Calculated properties

Crystal  System  Method  Cd 5s AO contribution to the excess-electron MO (optimized anion) [%]  C 2p AO contribution to the excess-electron MO (optimized anion) [%]  C 2s AO contribution to the excess-electron MO (optimized anion) [%]  Weight of the relaxed anion's excess-electron orbital outside the span of the occupied free-atom shells [%]  RMS orbital radius of the additional electron in the relaxed negative ion [Å]
gaseous CdMe  name: methylcadmium  ωB97M-V//ωB97X-D3(BJ)  48  28  6  17  2.5